{"formula": "β-silicon nitride", "case": "complex of C substituting for Si and Hf substituting for Si", "xc": "DFT-HSE06", "remark": "some electrons of C_Si–Hf_Si(-4) may be the host's own; C_Si–Hf_Si(-4) may not be converged", "total magnetization for charge state q = -4 [Bohr magnetons]": 0}
{"formula": "pyrite-type RhSe2", "sg": "Pa-3", "case": "(111) surface, ending in 3 Se over Se", "xc": "DFT-r2SCAN", "average surface stress (f_xx + f_yy)/2 (positive in tension) [N/m]": 1.7}
{"formula": "thortveitite (scandium disilicate)", "sg": "#12", "case": "Cl substituting for O, Wyckoff position 2c at (0, 0, 0.5), growth conditions giving the defect its lowest formation energy", "xc": "r2SCAN with HSE06 band edges", "formation energy E_f of the defect with charge +1 for a Fermi level at the top of the valence band [eV]": -1.90, "formation energy E_f of the defect with charge 0 for a Fermi level at the top of the valence band [eV]": 3.61, "formation energy E_f of the defect with charge -1 for a Fermi level at the top of the valence band [eV]": 9.68}
{"formula": "MgInAlTe4", "sg": "I-4", "case": "In vacancy", "xc": "r2SCAN+rVV10 with HSE06 band edges", "remark": "further charges may be stable", "full width at half maximum of the emission band at 300 K for electron capture at charge 0 [eV]": 0.44}
{"formula": "MgAl2TiO6", "sg": "#146", "case": "F substituting for O, on the 9b lattice site at 0.06, 0.7, 0.28", "xc": "r2SCAN with HSE06 band edges", "remark": "further charges may be stable", "no. of unpaired electrons for defect charge +1": 0.00, "no. of unpaired electrons for defect charge 0": 1}
{"formula": "Ni2Sc2O7", "sg": "Fd-3m", "case": "Sc vacancy", "xc": "r2SCAN with HSE06 band edges", "remark": "further charges may be stable", "no. of unpaired electrons for defect charge -3": 0.00}
{"formula": "MgZn3O4", "sg": "#8", "case": "Tm substituting for Zn, Wyckoff position 2a at (0.25, 0, 0.91), chemical potentials most favourable to the defect", "xc": "r2SCAN with HSE06 band edges", "formation energy E_f of the defect with charge +1 for a Fermi level at the top of the valence band [eV]": -1.65, "formation energy E_f of the defect with charge 0 for a Fermi level at the top of the valence band [eV]": 1.38}
{"formula": "BaCuScS3", "sg": "Cmcm", "case": "Cu on Sc's site, in the growth that favours it most", "xc": "r2SCAN with HSE06 band edges", "remark": "further charges may be stable", "formation energy E_f of the defect with charge -1 for a Fermi level at the top of the valence band [eV]": 1.74, "formation energy E_f of the defect with charge -2 for a Fermi level at the top of the valence band [eV]": 2.50}